Ni_2 cluster on the clean Ta-terminated θ-TaN(0001) surface, energetically best arrangement flat on the substrate by DFT-PBEsol → minimum Ni–Ni distance within the cluster 2.79 angstrom, distance to the nearest surface Ta atom 2.44 angstrom, cluster charge by Bader (QTAIM) partitioning -1.09 e, net Hirshfeld spin moment of the cluster 0.0 μB, E_adh (vs. isolated cluster at its as-adsorbed geometry, positive if bound) 9.50 eV